Calculated properties

crystal, space group, system, theory, remark, result
"hydroxylated monoclinic HfO2(-111), with 2.3 terminal OH and 2.3 bridging OH per nm²", -, "Zn atom (bonded to 2 C, and to O and Hf of the surface) of intact adsorbed ZnMe2, coverage 0.76 per nm²", PBEsol ΔSCF on r2SCAN+rVV10 geometries, "its lab check passed, but had no case like this; its calibration, in a metal, may not carry over", "Zn 2p3/2 BE (vs. E_vac of the adsorbate-free surface, one-point calibration to experiment) 1026.71 eV"
substitutional Ti on the Si site at the Si-terminated CoSi2(111)/N-terminated WC-type TaN(0001) coincidence interface, -, "most compressed Si site, solute density 1/0.86 nm⁻², coincidence cell 7:12, twist 10.9°, ε(TaN) = -2.2%, -2.2%", r²SCAN, "not checked against measurements; an idealized interface, with no sites tried inside the TaN; a lower structure may exist; the clean interface may be only metastable", segregation energy relative to a substitutional site in bulk CoSi2 (negative = favorable segregation) -2.11 eV
bare Au(111), -, "ordered monolayer of the sulfonic acid C12H26O3S (R-SO3H → RSO3* + ½ H2, R = dodecyl), 3.43 molecules per nm², 1 per cell", rev-vdW-DF2, not checked against measurements; without the herringbone reconstruction, energy change per molecule on reaction of the gas with the uncoated surface (negative if energy is released) -0.98 eV; area-normalised energy of reaction between the uncoated substrate and the vapour (negative when exothermic) -3.4 eV/nm²; work function of the bare surface 5.46 eV
gaseous V(NtBu)Cl3, -, name: (tert-butylimido)trichlorovanadium, ωB97X-D3(BJ), -, zero-point vibrational energy (ZPVE) 3.597 eV
(101)-oriented α-cristobalite SiO2 with a single-silanol surface concentration of 4.9 × 10¹⁴ cm⁻², -, "N atom (in C12H29HfN3; bonded to 2 C and Hf; N-C 1.38 to 1.46 Å, N-Hf 2.10 Å) of the adsorbed product of the step O-Hf(NEt2)3* + H → O-Hf(NEt2)2(NEtCHMe)* + H2 (earlier: Hf(NEt2)4 binds at O-H and loses NEt2 as HNEt2), θ = 0.61 nm⁻²", r2SCAN ΔSCF on r2SCAN+rVV10 geometries, not checked against measurements; the product may have lower forms, nitrogen 1s core-electron binding-energy shift relative to N bonded to 2 C and Hf in gaseous Hf(NEt2)4 0.73 eV
Ga-Zn-O in the amorphous phase (Ga:Zn at. ratio 1:1), -, "O atom (bonded to 2 Ga and 1 Zn; 2.81 Å from the defect) at interstitial H (charge -1; as H on metal; nearest metals Ga at 1.6 Å, Zn at 1.7 Å, Zn at 2.7 Å, Ga at 2.7 Å and Ga at 3.2 Å)", r²SCAN, such values missed their lab check; a learned potential made the glass; usually not the lowest form at this charge; includes a lasting rearrangement of the glass, nuclear quadrupole coupling constant C_Q of ¹⁷O 5.90 MHz; η (EFG) 0.48
an O vacancy near the interface of amorphous Al2O3 on amorphous SiO2, -, "6.1 Å into the amorphous SiO2 from interface 1, total charge 0, reaction: among the atoms of Si-Si + H2O, a step that breaks O-H and forms Si-H", HSE, one path at one site in one model; may include a change elsewhere in the stack; the start is hardly a minimum; not checked against measurements, "reaction energy, ΔE -3.44 eV"
"amorphous multicomponent oxide with In, Ga and Zn cations in a mole ratio of 1:3:2", -, "Ga atom (bonded to 4 O; to 6 O without the defect; 2.25 Å from the defect) at an O vacancy with one H 2.5 Å away (charge -1; as H on metal; the missing O was bonded to 2 In, 1 Ga and 1 Zn; the metals nearest to the vacant site are In at 1.8 Å, In at 1.9 Å, Ga at 2.3 Å, Zn at 2.5 Å and Zn at 3.7 Å)", r²SCAN, "not checked against measurements; a learned potential made the glass; metals trap two of the electrons, and in HSE06 such forms are almost never as stable as charge +1; without the cell's charged background, about 0.2 eV higher per unit of positive charge; with the core hole its sign may differ", "Ga 1s binding energy shift in the initial-state approximation, relative to the Ga mean in the pristine film -0.03 eV; Ga 1s binding energy shift in the initial-state approximation, relative to the same atom without the defect 0.42 eV"
Al8SbAs7, F-43m, "N on As's site, an ordered alloy, on the 24g site with 4 Al neighbours at a mean 2.47 Å", DD-RSH-CAM, -, only stable charge state q 0.00 e
the reaction Si2Cl6* → SiCl2SiCl3* + Cl* on Si-terminated PtSi(011) (axes b < a < c) precovered with 3.8 CH3 per nm², -, 1.58 nm² cell, RPBE//rev-vdW-DF2, "DFT didn't follow the whole path; the reactant is unbound in this method, so this means little", forward activation barrier from the adsorbed reactant 0.98 eV
clean SrO-terminated tetragonal SrTiO3(001) surface after substitution of 2.5 O nm⁻² by 2 Cl each, -, 1.21 nm² supercell, r2SCAN+rVV10, "a rebuilt layer, which a real surface needn't reach", "mean net atomic charge (Bader) before modification, surface Ti that gains 1 added Cl neighbours 2.32 e; post-modification mean Bader charge of surface Ti bound to 1 added Cl 2.28 e; avg. Ti-O back bond length, surface before modification, intact bonds, surface Ti with 1 added Cl 1.957 Å; ⟨d(Ti–O)⟩ of the intact back bonds after modification for surface Ti bonded to 1 of the added Cl atoms 1.910 Å"
"gallium–scandium co-doped tetragonal Hf0.5Zr0.5O2 (P42/nmc), on 3.12% and 3.12% of cation sites respectively, with 1.56% of O sites vacant as compensation", -, "unstressed, disorder represented by a single Hf15Zr15GaScO63 quasirandom cell", DFT-LDA, the same calculation in r2SCAN+rVV10 missed its lab check, mean static k value at fixed strain 38.5; smallest eigenvalue of the static εr tensor at zero strain change 20.9; intermediate principal static dielectric constant at constant strain 46.9; highest principal component of the static clamped-strain permittivity 47.8
hexagonal GaN, -, "Li in an interstitial position next to Zn replacing Ga, q = 0", r²SCAN, -, QTAIM charge of a single Ga atom 3.6 Å away from the defect centre 1.59 e; QTAIM charge of a single Ga atom 4.0 Å away from the defect centre 1.62 e; QTAIM charge of a single Ga atom 4.1 Å away from the defect centre 1.62 e
cubic ZnSe, -, "Cu replacing Zn, q = -1", r²SCAN, -, "Se Bader charge (mean of 4 atoms, 2.4 Å from defect centre) -0.77 e; Zn Bader charge (mean of 11 atoms, 4.0 Å from defect centre) 0.79 e"
zincblende GaAs, F-43m, "W replacing Ga, N↑ − N↓ equivalent to 2 μB at q = +1 and 1 μB at q = 0", r2SCAN + one-dimensional multiphonon theory with HSE06 coupling, "the spin is unsure; from an extrapolated curve; other routes probably dominate; such values missed their lab check badly, and real capture can be far faster", "electron capture cross-section σn at 300 K via direct multiphonon emission, defect charge q = +1 before capture 1.4e-19 cm²"
the reaction Sc(Me-amd)3(g) + 1/2 Si2H6(g) → ScSi(s) + 3 C2H4(g) + 6 HCN(g) + 6 H2(g), -, "Me-amd: N,N'-dimethylacetamidinate", r2SCAN+rVV10//rev-vdW-DF2, "this method missed its lab check, putting depositions too far uphill", ΔEel for the reaction 15.76 eV; reaction Gibbs energy at 200 °C with all gaseous species at partial pressures of 1 bar 4.98 eV; reaction Gibbs energy at 300 °C with all gaseous species at partial pressures of 1 bar 3.10 eV; reaction Gibbs energy at 400 °C with all gaseous species at partial pressures of 1 bar 1.20 eV
adsorbate-free wurtzite-structure ZnO(10-10), -, "ordered monolayer of the sulfonic acid C6H6O3S (R-SO3H → RSO3* + H*, R = phenyl, H* on a surface anion), coverage 2.39 molecules nm⁻², 2 per surface cell", rev-vdW-DF2, -, ⟨N_bonds⟩ (molecule–surface) 2 per molecule; mean d(O_mol–Zn_surf) 2.07 Å
MgAl2O4 spinel, Fd-3m, Hf on Mg's site, r²SCAN, the spin is unsure, "number of unpaired electrons per defect of charge -1 1; on-site magnetic moment of Hf in the -1 charge state, integrated over the PAW sphere 0.34 μB"
vapor-phase ligand metathesis of Ti(CH3)3F with Al(CH3)3 giving Ti(CH3)4 and Al(CH3)2F, -, -, collision-limit rate theory on ωB97M-V//ωB97X-D3(BJ), "not checked against measurements; no saddle was found, and the real rate may be far lower", upper limit to log10 of the reaction efficiency k/k_coll at 100 °C (high-pressure limit) -4.3; upper limit to log10 of the reaction efficiency k/k_coll at 200 °C (high-pressure limit) -3.4; upper limit to log10 of the reaction efficiency k/k_coll at 300 °C (high-pressure limit) -2.8; upper limit to log10 of the reaction efficiency k/k_coll at 400 °C (high-pressure limit) -2.3
a shorted capacitor of wurtzite Al0.67Sc0.33N (0001) between Pt(111) electrodes, -, "8 cation planes thick, ordered alloy with zigzag chains of the rarer cation, fcc Pt strained to fit the film, abrupt single-domain model, with Ti in place of the metal of the electrode's first plane at its top interface, polarized toward the top interface, planes counted from the interface that the polarization points away from", r2SCAN+rVV10, not checked against measurements; an electrode reconstructed, mean Bader charge per cation in cation plane 1 2.23 e; mean Bader charge per cation in cation plane 2 2.23 e; mean Bader charge per cation in cation plane 3 2.23 e; mean Bader charge per cation in cation plane 4 2.23 e; mean Bader charge per cation in cation plane 5 2.23 e; mean Bader charge per cation in cation plane 6 2.23 e
(2×1)-reconstructed Si(100) surface with each dimer atom capped by one Cl, -, "surface Si atom (bonded to Cl and 2 Si, and to C of the adsorbate; 1.9 Å below the adsorbate-free surface's top heavy atom; one of 2 alike) beside reacted CH2 (inserted into a surface Si-Si bond), θ = 0.85 nm⁻²", PBEsol ΔSCF on r2SCAN+rVV10 geometries, other products may be lower, "Si 2p3/2 BE (vs. E_vac of the adsorbate-free surface, one-point calibration to experiment) 105.88 eV; XPS chemical shift of Si 2p3/2 from the substrate component 0.87 eV"
cubic diamond (C), -, "substitutional Mg impurity next to a substitutional Ge impurity, N↑ − N↓ equivalent to 1 μB at q = +1 and 0 μB at q = 0", HSE, it has rearranged away from the named sites; such values missed their lab check, emission FWHM at 0 K for electron capture in charge state +1 0.29 eV; free-to-bound emission linewidth at 0 K (hole capture in charge state 0) 0.16 eV
"hydroxylated β-Ga2O3(010), with 5.8 terminal OH and 5.8 bridging OH per nm²", -, "reaction OH* + N2H4 → NHNH2* + H2O (surface group's replacement), 1.37 nm² cell", ωB97M-V//r2SCAN+rVV10, not checked against measurements, "E_ads of the unreacted molecule (negative = bound) -1.48 eV; reaction energy ΔE, separated reactants → separated products 0.64 eV; reaction energy from separated reactants to separated products, best site found 0.11 eV; reaction energy ΔE, separated reactants → adsorbed products (before desorption) -0.30 eV; energy required to desorb the gaseous product 0.95 eV"
gaseous Si(SiH3)Cl3, -, name: trichloro(silyl)silane, binary-encounter-Bethe (BEB) theory on Hartree-Fock orbitals with an ωB97M-V threshold, this method missed its lab check, peak total electron-impact ionisation cross-section 15.6 Å²